InP (F-43m) with Sn on 1.56% of the P sites (3.1×10²⁰ cm⁻³), periodic array of neutral dopants, at the undoped r2SCAN+rVV10 lattice, no spin-orbit coupling; LAK on r2SCAN geometries (remark: not checked against measurements; its carriers are neither clearly free nor bound; the valence band edge is ill-defined); computed centre of gravity of the majority-spin impurity band in the band gap above the top of the valence band 0.13 eV; computed lower edge of the spin-up (majority) impurity band in the bandgap relative to EV 0.01 eV; computed top of the spin-up (majority) in-gap impurity band, referenced to the valence band top 0.24 eV; occupancy of the majority-spin in-gap impurity band 99 %; fraction of the majority-spin in-gap impurity band localized on Sn 22 %; weight on the first coordination shell of Sn of the majority-spin impurity band (IB) within the bandgap 17 %
amorphous Ga-Zn-O with Ga:Zn = 1:5, Zn atom (bonded to 4 O at 1.93 to 2.03 Å) (the lower in coupling of 2 such), quenched structure 3, no defects; HSE06 on r2SCAN geometries (remark: such values missed their lab check; a learned potential made the glass); ⁶⁷Zn quadrupole coupling constant (C_Q) -18.4 MHz
reaction Ni(EtCp)2* → Ni(cyclo[C(CHCH3)CHCHCHCH])(EtCp)* + H* on Al/Ni-terminated NiAl(110) precovered with 1.8 CH3CH(CH2)CH3 per nm², 1.64 nm² surface supercell; optB88-vdW//rev-vdW-DF2 (remark: the same calculation in rev-vdW-DF2 missed its lab check on clean surfaces' barriers; it binds differently on the clean surface); transition-state destabilization relative to the clean surface, both energies referenced to the gas (positive = less stable) -0.46 eV
monoclinic HfO2 (space group P21/c), Si on Hf's site next to Si on Hf's site, net spin 0 μB at charge -2 and 1 μB at charge -3, in a metastable form at charge -2; HISS (remark: a lower electronic state was found; one charge is never the lowest (negative U); the pair isn't bound at some charges; the host also self-traps holes; such values missed their lab check); photon energy of vertical emission on hole capture at charge -3, if radiative 3.67 eV
MgO (magnesia), N_O–H_i pair, charge +1, Cs but nearly C3v symmetry, local vibrational mode: the 3rd highest of 3, a bend or wag of H across its bond to N; DFT-r2SCAN; harmonic frequency 977 cm^-1; wavenumber ν̃ in the harmonic approximation for ²H on the defect's H site 724 cm^-1
V_Al near the interface of coherently strained Al0.25Ga0.75N on GaN(0001), Ga-polar (0001) GaN/Al0.25Ga0.75N interface 1, 4.2 Å into the Al0.25Ga0.75N, site with 4 N bonds; DFT-HSE06 (remark: one site in one model); net spin magnetic moment in charge state 0 3 Bohr magnetons; shortest N-N distance across the vacancy in charge state 0 3.44 Å; largest atomic Hirshfeld spin population, on N, charge state 0 0.62 Bohr magnetons
Sn_6 cluster adsorbed on a freestanding MoS2 monolayer with a top-side S vacancy concentration of 1/16, lowest in energy among the flat-lying isomers; r2SCAN+rVV10 (remark: the flat form isn't level); d_min(Sn-Sn) in the cluster 2.96 Å; closest contact with a surface S atom 2.58 Å; sum of the Bader charges of the cluster atoms 1.55 e; net spin magnetization of the cluster by Hirshfeld partitioning 0.0 Bohr magnetons; E_adh, frozen free-cluster reference (positive = bound) 5.26 eV
gaseous TaO(OMe)2, name: dimethoxooxotantalum; binary-encounter-Bethe (BEB) theory on G0W0 levels//ωB97X-D3(BJ) (remark: not checked against measurements); electron-impact ionisation rate coefficient for Maxwellian electrons at kT = 2 eV 5.2e-16 m³/s; electron-impact ionisation rate coefficient for Maxwellian electrons at kT = 3 eV 3.6e-15 m³/s; electron-impact ionisation rate coefficient for Maxwellian electrons at kT = 5 eV 2.2e-14 m³/s; electron-impact ionisation rate coefficient for Maxwellian electrons at kT = 10 eV 1.1e-13 m³/s
Mo(C6H6)2 adsorbed on the Mo(321) surface precovered with 10.8 × 10^14 NH/cm², 1.67 nm² surface supercell; rev-vdW-DF2 (remark: this method missed its lab check on clean surfaces; an adsorbed state may be short-lived; it may split as it lands); E_ads (negative if bound) -0.57 eV
polar orthorhombic (Pca21) HfO2 with Y on 12.5% of the cation sites, Ti on 6.25% of the cation sites and compensating vacancies on 3.12% of the O sites, stress-free, one quasi-random Hf26Y4Ti2O62 cell, uniform polarization reversal with oxygen crossing the cation planes, through Pbcm; r2SCAN+rVV10 (remark: the polar phase is strongly distorted); volume per cation site (TS) 33.40 Å^3; computed band gap (at the transition state) 3.37 eV
HfS2 (hafnium disulphide) (space group P-3m1, no. 164), 1T polytype, shearing of (0001) planes in the [1-100] direction, other stresses allowed to relax; r2SCAN+rVV10 (remark: the indices depend on the axes' setting, which may be turned 180° about c from the usual one); strain along the plane normal under 1.4% shear 0.0 %; strain along the plane normal under 3.5% shear 0.2 %; strain along the plane normal under 5.2% shear 0.5 %; strain along the plane normal under 6.1% shear 0.6 %; strain along the plane normal under 7% shear 0.8 %; strain along the plane normal under 8.7% shear 1.1 %
gaseous CI2, name: diiodomethylene; binary-encounter-Bethe (BEB) theory on G0W0 levels//ωB97X-D3(BJ) (remark: this method missed its lab check); peak total electron-impact ionisation cross-section 13.1 Å²
the reaction SiH3N(CH3)2* → SiH2N(CH3)2* + H* on Si-terminated tetragonal MoSi2(112) precovered with 16.9 Si per nm², 1.24 nm² cell; rev-vdW-DF2 (remark: this method missed its lab check on clean surfaces' barriers; the layer has a lower arrangement that the search missed; the surface itself rearranges; the layer rearranges into a lower form than its reference); ETS − E(gas-phase reactant) -0.20 eV
S monomer on Au(100); transition-state theory on r2SCAN+rVV10 (remark: this method missed its lab check on barriers); site-to-site jump frequency per path along the easiest direction at 25 °C 58000 s⁻¹; site-to-site jump frequency per path along the easiest direction at 100 °C 1.9e+06 s⁻¹; site-to-site jump frequency per path along the easiest direction at 250 °C 1e+08 s⁻¹; site-to-site jump frequency per path along the easiest direction at 400 °C 9e+08 s⁻¹
zinc-blende GaAs (space group F-43m), Be on Ga's site next to a vacancy of As, net spin 1 μB at charge +1 and 0 μB at charge 0, in a metastable form at charge +1 and 0; HISS (remark: one charge is never the lowest (negative U); one vibration describes it poorly; such values missed their lab check); accepting-mode phonon energy ħΩ for charge state +1, along the +1/0 configuration coordinate 10 meV; Huang–Rhys factor in charge state 0, starting from the geometry of charge state +1 58; accepting-mode phonon energy ħΩ for charge state 0, along the +1/0 configuration coordinate 12 meV; PL FWHM (0 K, electron capture, initial charge +1) 0.13 eV
clean hexagonal La2O3(0001) slab, ordered monolayer of the sulfonic acid C6H6O3S (R-SO3H → RSO3* + H*, R = phenyl, H* on a surface anion), areal density 3.74 nm⁻², 2-molecule supercell; BEEF-vdW on rev-vdW-DF2 geometries (remark: this kind of calculation missed its lab check; such changes were mostly too negative; includes a rearrangement of the surface); WF shift vs. uncoated substrate (flat-band vacuum-level step) -0.90 eV
Ni3Si (space group Pm-3m), dissolved Pd, rich limits set by the pure elements or spontaneous vacancies, ignoring other compounds; RPBE on r2SCAN geometries (remark: the same calculation in r2SCAN missed its lab check; this route is in doubt); Ni-rich equilibrium activation enthalpy of diffusion via V_Ni, with its most stable site as the zero of energy 2.30 eV; equilibrium Ea for Ni-vacancy-assisted diffusion from the ground-state site, Si-rich 1.73 eV
AP-AlSe/PtSe2 with GaSe-type AlSe above PtSe2, AbC BaaB stacking, stacking listed bottom to top, anions in uppercase, layers strained to a common in-plane lattice constant; HSE06-D3(BJ) on r2SCAN+rVV10 geometries (remark: not checked against measurements); potential step ΔV (upper minus lower vacuum) 114.4 mV
ZnSe (zinc(II) selenide), Cl_Se–In_Zn pair, ground-state configuration in each charge state; DFT-HSE06 (remark: the pair may not be bound; not checked against measurements); formation energy relative to the unstrained crystal at -1.5% hydrostatic volume strain, charge +2, Fermi energy at the valence band edge 137 meV; formation energy relative to the unstrained crystal at +1.5% hydrostatic volume strain, charge +2, Fermi energy at the valence band edge -137 meV; ΔEf at -2% biaxial strain in the (001) plane, lowest-energy defect orientation, q = +2, EF = E_VBM 263 meV; ΔEf at +2% biaxial strain in the (001) plane, lowest-energy defect orientation, q = +2, EF = E_VBM 30 meV; ΔE_form (-1% strain, uniaxial stress ∥ [110], q = +2, EF at VBM, most stable orientation) 124 meV; ΔE_form (+1% strain, uniaxial stress ∥ [110], q = +2, EF at VBM, most stable orientation) 7 meV
amorphous InGaZnO_x (In/Ga/Zn molar ratio 2/1/3), Zn atom (bonded to 4 O; 2.40 Å from the defect) at an O vacancy (charge +2; the missing O was bonded to 2 Ga and 2 Zn; nearest metals Ga at 1.9 Å, Zn at 2.4 Å, Ga at 2.4 Å, Zn at 2.5 Å and Zn at 3.6 Å); HSE06 on r2SCAN geometries (remark: such values missed their lab check; a learned potential made the glass; includes a lasting rearrangement of the glass); ⁶⁷Zn quadrupole coupling constant (C_Q) -22.2 MHz
AlCTa2 (space group P63/mmc, no. 194), vanadium diffusion via vacancies, on the Al sublattice, in a pair with one Al vacancy; RPBE on r2SCAN geometries (remark: not checked against measurements); binding energy of the solute–vacancy pair (positive values mean binding) -0.07 eV
Si (elemental silicon), Au_Si–Si_i pair, total magnetic moment 0 μB for q = +1 and 1 μB for q = 0; DD-r2SCAN (remark: it has rearranged away from the named sites; one charge is never the lowest (negative U); other motions may carry the capture; one vibration describes it poorly; from an extrapolated curve; such barriers missed their lab check, and real ones can be far lower); hole capture barrier from Marcus theory (initial charge state 0) 0.90 eV
ZnSnO3 in the amorphous state, reaction Sn-O + HF → Sn-F + H-O of one molecule with one Sn-O bond, final state for a typical Sn–O bond (1.96 Å), Sn coordinated by 5 O, leaving O coordinated by 1 Sn and 2 Zn, angles to the bond 110° and 112°; r2SCAN+rVV10 (remark: a learned potential made the glass; other bonds change too; the molecule falls apart with no barrier; the attacked bond doesn't fully break); Sn(attacked)–O(leaving) distance 2.06 Å; distance from the molecule-derived F to the attacked Sn site 1.99 Å; distance between the F of the molecule and the transferred H 3.35 Å; O···H distance (leaving atom to transferred atom) 0.99 Å
breaking of the silicon-silicon bond in Si(SiH3)2(OH)-SiH3 (a molecular model of silicon) by the OH⁻ ion in water, extra explicit waters: 2, etchant: 1 M, mechanism: associative; LC-ωPBE-D3(BJ)/SMD//B3LYP-D4 (remark: this method missed its lab check); effective activation Gibbs energy at 25 °C (maximum rise above the lowest preceding minimum, reactants included) 60.6 kJ mol⁻¹; log₁₀(k_TST/s⁻¹) per bond (25 °C, [etchant] = 1 M) 2.2